Compound	Case	Theory	Remark	Result
slab model of the orthorhombic Pca21 Hf0.5Zr0.5O2 (100) surface (free-standing, 6 cation layers)	polar axis: c, ordering: alternate Hf/Zr planes, surface substitution: O → NH, count on each face: 2 per 26 Å² cell	LDA on r2SCAN+rVV10 geometries	not checked against measurements	surface energy (mean of both faces, relative to the crystal and free NH3 and H2O at 0 K) 3.01 J m⁻²; E_rel w.r.t. bulk monoclinic P21/c, NH3(g) and H2O(g) at 0 K 841.9 meV per cation; energy of the parent bulk crystal relative to the bulk monoclinic (P21/c) phase 43.3 meV per cation; surface functionalization energy per O replaced by NH (from the bare film, reactant NH3, byproduct H2O, negative if downhill) 0.946 eV
a free-standing (101) film of 8 cation layers cut from polar orthorhombic (Pca21) HfO2	polar axis c, with 2 H2O taken up on each face and 1 × (H⁺ taken off on the positive face and H⁺ added on the negative face) per 36 Å² cell	r2SCAN on r2SCAN+rVV10 geometries	not checked against measurements	surface energy (mean of both faces, relative to the crystal and free H2O at 0 K) 0.23 J m⁻²; formation energy relative to monoclinic P21/c bulk and gas-phase H2O at 0 K 126.1 meV per cation; energy of the parent bulk crystal relative to the bulk monoclinic (P21/c) phase 61.7 meV per cation; H2O uptake energy per cell with respect to the clean slab (negative values favor uptake) -8.503 eV